With DFT (r2SCAN), we obtain for Fe1 Ga5 Os4 in P4/mmm, No. 123 a density of states within about 0.2 eV of the Fermi level of 0.674 states/eV per atom, a spin polarisation near the Fermi level of -18.12 % and a largest spin moment on one atom of 2.167 μB.

With hybrid DFT (HSE06), we obtain for Y3PdNiCuIn3 in P-6 a density of states within about 0.2 eV of the Fermi level of 0.535 states/eV per atom.